Calculated properties

Ga2O3 with an amorphous structure, O atom (neighbours Ga at 1.90 Å (which has 4 O), Ga at 1.99 Å (4 O), Ga at 2.08 Å (6 O), Ga at 2.09 Å (5 O); 2.26 Å from the defect) at an O vacancy (charge +1; the missing O was bonded to 3 Ga; nearest metals Ga at 1.7 Å, Ga at 1.9 Å, Ga at 2.0 Å, Ga at 3.1 Å and Ga at 3.4 Å) by LAK on r2SCAN geometries (remark: a learned potential made the glass; this form is never the stable one in HSE06) => integrated s spin density within the atom's PAW sphere 0.016 electrons, p component of the local spin magnetization in the PAW sphere 0.097 electrons
InGaZnO4 with an amorphous structure, O atom (neighbours Ga at 1.84 Å (which has 3 O), Ga at 1.84 Å (4 O), In at 2.27 Å (5 O); 2.92 Å from the defect) at an O vacancy (charge +1; the missing O was bonded to 1 In, 2 Ga and 1 Zn; nearest metals Ga at 2.0 Å, In at 2.4 Å, Ga at 2.5 Å, Ga at 2.8 Å and Zn at 2.9 Å) by HSE06 on r2SCAN geometries (remark: a learned potential made the glass; it may ionize in a larger cell; this form is never the stable one in HSE06) => integrated s spin density within the atom's PAW sphere 0.007 electrons, p component of the local spin magnetization in the PAW sphere 0.047 electrons
amorphous In-Ga-Zn oxide (In:Ga:Zn = 2:1:2), H atom (neighbours Zn at 1.69 Å (which has 4 O), In at 2.04 Å (4 O); nearest O at 2.35 and 2.56 Å) at interstitial H (charge 0; as H on metal; nearest metals Zn at 1.7 Å, In at 2.0 Å, Zn at 3.1 Å, In at 3.2 Å and Ga at 3.3 Å) by r2SCAN meta-GGA (remark: a learned potential made the glass; the structure isn't a minimum in HSE06; this form is never the stable one in HSE06) => integrated s spin density within the atom's PAW sphere 0.138 electrons
amorphous In-Ga-Zn oxide (In:Ga:Zn = 3:1:2), O atom (neighbours Zn at 1.93 Å (which has 5 O), Zn at 1.97 Å (4 O), In at 2.13 Å (5 O), In at 2.17 Å (6 O); 2.39 Å from the defect) at interstitial H (charge 0; as H on metal; nearest metals Zn at 1.7 Å, In at 1.9 Å, In at 2.8 Å, Zn at 2.9 Å and Zn at 3.0 Å) by LAK on r2SCAN geometries (remark: a learned potential made the glass; the structure isn't a minimum in HSE06; this form is never the stable one in HSE06) => integrated s spin density within the atom's PAW sphere 0.004 electrons, p component of the local spin magnetization in the PAW sphere 0.115 electrons
amorphous In-Ga-Zn oxide (In:Ga:Zn = 2:1:3), In atom (neighbours O at 2.03, 2.10, 2.30 and 2.44 Å; nearest metal In at 2.99 Å; 1.72 Å from the defect) with the most spin in its sphere at an O vacancy holding one H (charge 0; as H on metal; the missing O was bonded to 2 In, 1 Ga and 1 Zn; nearest metals In at 1.7 Å, In at 1.8 Å, Ga at 2.5 Å, Zn at 2.6 Å and Zn at 3.2 Å) by LAK on r2SCAN geometries (remark: a learned potential made the glass; this form is never the stable one in HSE06) => integrated s spin density within the atom's PAW sphere 0.075 electrons, p component of the local spin magnetization in the PAW sphere 0.097 electrons, nd↑ − nd↓ in the atom's PAW sphere 0.010 electrons
In-Ga-Zn oxide (amorphous, 1:2:1 metal atomic ratio), O atom (neighbours Ga at 1.85 Å (which has 3 O), In at 2.16 Å (4 O), In at 2.22 Å (5 O); 3.43 Å from the defect) at an O vacancy (charge +1; the missing O was bonded to 2 Ga and 1 Zn; nearest metals Zn at 1.8 Å, Ga at 1.8 Å, Ga at 2.9 Å, Ga at 3.2 Å and Ga at 3.2 Å) by LAK on r2SCAN geometries (remark: a learned potential made the glass; this form is never the stable one in HSE06) => integrated s spin density within the atom's PAW sphere 0.004 electrons, p component of the local spin magnetization in the PAW sphere 0.057 electrons
amorphous InZnO_x (In/Zn = 1/2), In atom (neighbours O at 2.04, 2.05, 2.15 and 2.15 Å; nearest metal In at 2.86 Å; 4.06 Å from the defect) at an O vacancy (charge +1; the missing O was bonded to 2 In and 2 Zn; nearest metals Zn at 2.1 Å, Zn at 2.2 Å, In at 2.3 Å, In at 2.6 Å and Zn at 3.3 Å) by LAK on r2SCAN geometries (remark: a learned potential made the glass; it may ionize in a larger cell; this form is never the stable one in HSE06) => integrated s spin density within the atom's PAW sphere 0.042 electrons, p component of the local spin magnetization in the PAW sphere 0.035 electrons, nd↑ − nd↓ in the atom's PAW sphere 0.011 electrons
amorphous InZnO_x (In/Zn = 1/3), Zn atom (neighbours O at 1.86, 1.91, 2.05 and 2.06 Å; nearest metal Zn at 2.71 Å; 4.7 Å from the defect) at an O vacancy (charge +1; the missing O was bonded to 4 Zn; nearest metals Zn at 1.7 Å, Zn at 2.0 Å, Zn at 2.4 Å, Zn at 2.5 Å and Zn at 3.4 Å) by LAK on r2SCAN geometries (remark: a learned potential made the glass; this form is never the stable one in HSE06) => integrated s spin density within the atom's PAW sphere 0.004 electrons, p component of the local spin magnetization in the PAW sphere 0.004 electrons, nd↑ − nd↓ in the atom's PAW sphere 0.002 electrons
In-Ga-Zn oxide (amorphous, 2:3:1 metal atomic ratio), O atom (neighbours Zn at 2.00 Å (which has 4 O), In at 2.19 Å (6 O), In at 2.23 Å (4 O), In at 2.25 Å (6 O); 3.45 Å from the defect) at an O vacancy (charge +1; the missing O was bonded to 1 In, 1 Ga and 1 Zn; nearest metals In at 1.9 Å, Zn at 2.3 Å, Ga at 2.6 Å, In at 3.0 Å and In at 3.2 Å) by r2SCAN meta-GGA (remark: a learned potential made the glass; this form is never the stable one in HSE06) => integrated s spin density within the atom's PAW sphere 0.006 electrons, p component of the local spin magnetization in the PAW sphere 0.040 electrons
amorphous In-Ga-Zn oxide (In:Ga:Zn = 1:3:2), Ga atom (neighbours O at 1.82, 1.87 and 1.90 Å; H at 1.73 Å; nearest metal Ga at 2.59 Å; 1.63 Å from the defect) at an O vacancy holding one H (charge 0; as H on metal; the missing O was bonded to 2 Ga and 1 Zn; nearest metals Ga at 1.6 Å, Ga at 1.9 Å, Zn at 2.2 Å, Ga at 3.2 Å and Ga at 3.3 Å) by HSE06 on r2SCAN geometries (remark: a learned potential made the glass; this form is never the stable one in HSE06) => integrated s spin density within the atom's PAW sphere 0.010 electrons, p component of the local spin magnetization in the PAW sphere 0.032 electrons, nd↑ − nd↓ in the atom's PAW sphere 0.024 electrons
amorphous GaZnO_x (Ga/Zn = 5/1), Ga atom (neighbours O at 1.86, 1.92, 1.92 and 1.94 Å; nearest metal Ga at 2.83 Å; 2.12 Å from the defect) at an O vacancy (charge +1; the missing O was bonded to 3 Ga and 1 Zn; nearest metals Ga at 1.7 Å, Ga at 2.1 Å, Ga at 2.1 Å, Zn at 2.7 Å and Ga at 3.5 Å) by LAK on r2SCAN geometries (remark: a learned potential made the glass; this form is never the stable one in HSE06) => integrated s spin density within the atom's PAW sphere 0.010 electrons, p component of the local spin magnetization in the PAW sphere 0.033 electrons, nd↑ − nd↓ in the atom's PAW sphere 0.015 electrons
amorphous GaZnO_x (Ga/Zn = 2/1), Zn atom (neighbours O at 1.93, 1.98, 2.04 and 2.09 Å; nearest metal Ga at 2.81 Å; 4.63 Å from the defect) at an O vacancy (charge +1; the missing O was bonded to 2 Ga and 1 Zn; nearest metals Ga at 1.9 Å, Zn at 2.3 Å, Ga at 2.4 Å, Ga at 2.9 Å and Ga at 3.3 Å) by LAK on r2SCAN geometries (remark: a learned potential made the glass; this form is never the stable one in HSE06) => integrated s spin density within the atom's PAW sphere 0.002 electrons, p component of the local spin magnetization in the PAW sphere 0.000 electrons, nd↑ − nd↓ in the atom's PAW sphere 0.003 electrons
amorphous GaZnO_x (Ga/Zn = 1/1), O atom (neighbours Ga at 1.90 Å (which has 4 O), Zn at 1.99 Å (4 O), Zn at 2.00 Å (4 O), Zn at 2.04 Å (3 O); 3.24 Å from the defect) at an O vacancy holding one H (charge 0; as H on metal; the missing O was bonded to 1 Ga and 2 Zn; nearest metals Ga at 1.6 Å, Zn at 1.7 Å, Zn at 2.3 Å, Ga at 3.2 Å and Ga at 3.4 Å) by r2SCAN meta-GGA (remark: a learned potential made the glass; this form is never the stable one in HSE06) => integrated s spin density within the atom's PAW sphere 0.003 electrons, p component of the local spin magnetization in the PAW sphere 0.041 electrons
In-Ga-Zn oxide (amorphous, 5:1:6 metal atomic ratio), In atom (neighbours O at 2.11, 2.12, 2.13, 2.16, 2.33 and 2.39 Å; nearest metal Zn at 3.03 Å; 4.4 Å from the defect) at an O vacancy (charge +1; the missing O was bonded to 2 In, 1 Ga and 1 Zn; nearest metals Ga at 1.8 Å, In at 2.0 Å, Zn at 2.4 Å, In at 2.7 Å and In at 3.6 Å) by LAK on r2SCAN geometries (remark: a learned potential made the glass; this form is never the stable one in HSE06) => integrated s spin density within the atom's PAW sphere 0.004 electrons, p component of the local spin magnetization in the PAW sphere 0.004 electrons, nd↑ − nd↓ in the atom's PAW sphere 0.001 electrons
amorphous GaZnO_x (Ga/Zn = 1/2), O atom (neighbours Ga at 1.83 Å (which has 3 O), Zn at 2.00 Å (4 O), Zn at 2.07 Å (4 O), Ga at 2.13 Å (5 O); 2.98 Å from the defect) at an O vacancy (charge +1; the missing O was bonded to 2 Ga and 1 Zn; nearest metals Ga at 1.7 Å, Ga at 1.7 Å, Zn at 2.2 Å, Zn at 2.7 Å and Zn at 3.6 Å) by LAK on r2SCAN geometries (remark: a learned potential made the glass; this form is never the stable one in HSE06) => integrated s spin density within the atom's PAW sphere 0.004 electrons, p component of the local spin magnetization in the PAW sphere 0.073 electrons
In-Ga-Zn oxide (amorphous, 1:1:2 metal atomic ratio), In atom (neighbours O at 2.10, 2.19, 2.21 and 2.24 Å; nearest metal Zn at 3.06 Å; 2.08 Å from the defect) with the most spin in its sphere at an O vacancy (charge +1; the missing O was bonded to 2 In and 1 Ga; nearest metals In at 2.1 Å, Ga at 2.5 Å, In at 2.6 Å, Zn at 3.1 Å and In at 4.0 Å) by HSE06 on r2SCAN geometries (remark: a learned potential made the glass; this form is never the stable one in HSE06) => integrated s spin density within the atom's PAW sphere 0.183 electrons, p component of the local spin magnetization in the PAW sphere 0.077 electrons, nd↑ − nd↓ in the atom's PAW sphere 0.004 electrons
amorphous Ga-Zn oxide (Ga:Zn = 1:5), O atom (neighbours Zn at 1.93 Å (which has 3 O), Zn at 1.94 Å (4 O), Zn at 2.04 Å (4 O), Zn at 2.10 Å (4 O); 2.91 Å from the defect) at an O vacancy (charge +1; the missing O was bonded to 4 Zn; nearest metals Zn at 1.5 Å, Zn at 2.0 Å, Zn at 2.0 Å, Zn at 2.9 Å and Zn at 3.5 Å) by LAK on r2SCAN geometries (remark: a learned potential made the glass; this form is never the stable one in HSE06) => integrated s spin density within the atom's PAW sphere 0.004 electrons, p component of the local spin magnetization in the PAW sphere 0.053 electrons
amorphous InGaO_x (In/Ga = 1/5), Ga atom (neighbours O at 1.80, 1.84 and 1.91 Å; nearest metal Ga at 2.77 Å; 1.78 Å from the defect) with the most spin in its sphere at an O vacancy (charge +1; the missing O was bonded to 3 Ga; nearest metals Ga at 1.7 Å, Ga at 1.8 Å, Ga at 2.3 Å, Ga at 2.7 Å and Ga at 3.4 Å) by r2SCAN meta-GGA (remark: a learned potential made the glass; the structure isn't a minimum in HSE06; this form is never the stable one in HSE06) => integrated s spin density within the atom's PAW sphere 0.072 electrons, p component of the local spin magnetization in the PAW sphere 0.082 electrons, nd↑ − nd↓ in the atom's PAW sphere 0.007 electrons
amorphous InZnO_x (In/Zn = 5/1), O atom (neighbours In at 2.05 Å (which has 5 O), In at 2.20 Å (5 O), In at 2.23 Å (6 O); 2.36 Å from the defect) at an O vacancy (charge +1; the missing O was bonded to 3 In; nearest metals In at 1.9 Å, In at 2.0 Å, In at 2.1 Å, In at 3.5 Å and In at 3.8 Å) by HSE06 on r2SCAN geometries (remark: a learned potential made the glass; it may ionize in a larger cell; this form is never the stable one in HSE06) => integrated s spin density within the atom's PAW sphere 0.007 electrons, p component of the local spin magnetization in the PAW sphere 0.033 electrons
In-Ga-Zn oxide (amorphous, 1:4:1 metal atomic ratio), Ga atom (neighbours O at 1.87, 1.88, 1.90, 2.01 and 2.21 Å; nearest metal Ga at 3.08 Å; 4.47 Å from the defect) at an O vacancy (charge +1; the missing O was bonded to 1 In and 2 Ga; nearest metals Ga at 1.8 Å, Ga at 2.0 Å, In at 3.1 Å, Ga at 3.2 Å and Zn at 3.3 Å) by HSE06 on r2SCAN geometries (remark: a learned potential made the glass; this form is never the stable one in HSE06) => integrated s spin density within the atom's PAW sphere 0.004 electrons, p component of the local spin magnetization in the PAW sphere 0.002 electrons, nd↑ − nd↓ in the atom's PAW sphere 0.001 electrons
amorphous InGaO_x (In/Ga = 3/1), In atom (neighbours O at 2.10, 2.15, 2.16, 2.19, 2.36 and 2.36 Å; nearest metal In at 3.12 Å; 4.72 Å from the defect) at an O vacancy holding one H (charge 0; as H on metal; the missing O was bonded to 4 In; nearest metals In at 1.9 Å, In at 2.0 Å, In at 2.4 Å, In at 3.8 Å and In at 3.8 Å) by LAK on r2SCAN geometries (remark: a learned potential made the glass; it may ionize in a larger cell; this form is never the stable one in HSE06) => integrated s spin density within the atom's PAW sphere 0.005 electrons, p component of the local spin magnetization in the PAW sphere 0.002 electrons, nd↑ − nd↓ in the atom's PAW sphere 0.001 electrons